DFT results

Crystal; System; Functional; Remark; Harmonic O–H stretch wavenumber [1/cm]; O–H distance [angstrom]; Bader charge of H [e]
a-In-Zn-O (In:Zn = 1:1) containing an H_i defect; charge +1, as a hydroxyl whose O is bonded to Zn at 2.18 Å, In at 2.24 Å, In at 2.25 Å, with the next O 1.68 Å from H; r²SCAN; "a learned potential made the glass; this method's wavenumbers just missed their lab check"; 3252; 0.986; 0.59
H_i defect in amorphous In-Ga-Zn oxide, cation ratio In:Ga:Zn = 3:1:2; charge +1, as a hydroxyl whose O is bonded to Zn at 1.97 Å, In at 2.31 Å, In at 2.34 Å, with the next O 1.67 Å from H; r²SCAN; "a learned potential made the glass; this method's wavenumbers just missed their lab check"; 3055; 0.998; 0.60
H_i in a-InGaZnO4; charge +1, as a hydroxyl whose O is bonded to Zn at 1.99 Å, Zn at 2.04 Å, In at 2.15 Å, with the next O 1.57 Å from H; r²SCAN; "a learned potential made the glass; this method's wavenumbers just missed their lab check"; 2860; 1.007; 0.62
H_i defect in amorphous In-Ga-Zn oxide, cation ratio In:Ga:Zn = 3:2:1; charge -1, as a hydroxyl whose O is bonded to Ga at 2.07 Å, In at 2.20 Å, In at 2.26 Å, with the next O 1.97 Å from H; r²SCAN; "a learned potential made the glass; this method's wavenumbers just missed their lab check"; 3473; 0.979; 0.60
H_i in a-In2O3; charge -1, as a hydroxyl whose O is bonded to In at 2.19 Å, In at 2.24 Å, In at 2.28 Å, with the next O 1.56 Å from H; r²SCAN; "a learned potential made the glass; this method's wavenumbers just missed their lab check"; 2937; 1.004; 0.61
H_i defect in amorphous In-Ga-Zn oxide, cation ratio In:Ga:Zn = 4:2:3; charge -1, as a hydroxyl whose O is bonded to Ga at 1.90 Å, Zn at 1.96 Å, with the next O 2.02 Å from H; r²SCAN; "a learned potential made the glass; this method's wavenumbers just missed their lab check"; 3448; 0.981; 0.61
interstitial H in amorphous In-Ga-Zn oxide (In:Ga:Zn = 2:1:2); charge -1, as a hydroxyl whose O is bonded to Zn at 2.08 Å, In at 2.29 Å, with the next O 2.35 Å from H; r²SCAN; "a learned potential made the glass; this method's wavenumbers just missed their lab check"; 3732; 0.967; 0.55
H_i defect in amorphous In-Ga-Zn oxide, cation ratio In:Ga:Zn = 1:1:4; charge +1, as a hydroxyl whose O is bonded to Zn at 2.01 Å, Zn at 2.12 Å, In at 2.14 Å, with the next O 1.57 Å from H; r²SCAN; "a learned potential made the glass; this method's wavenumbers just missed their lab check"; 2799; 1.011; 0.61
H_i defect in amorphous In-Ga-Zn oxide, cation ratio In:Ga:Zn = 1:1:2; charge +1, as a hydroxyl whose O is bonded to Ga at 1.87 Å, In at 2.16 Å, with the next O 1.56 Å from H; r²SCAN; "a learned potential made the glass; this method's wavenumbers just missed their lab check"; 2856; 1.007; 0.63
H_i defect in amorphous In-Ga-Zn oxide, cation ratio In:Ga:Zn = 4:1:1; charge -1, as a hydroxyl whose O is bonded to In at 2.14 Å, In at 2.21 Å, with the next O 1.54 Å from H; r²SCAN; "a learned potential made the glass; this method's wavenumbers just missed their lab check"; 2819; 1.008; 0.61
a-Ga-Zn-O (Ga:Zn = 5:1) containing an H_i defect; charge -1, as a hydroxyl whose O is bonded to Ga at 2.01 Å, Ga at 2.01 Å, with the next O 2.35 Å from H; r²SCAN; "a learned potential made the glass; this method's wavenumbers just missed their lab check"; 3672; 0.970; 0.58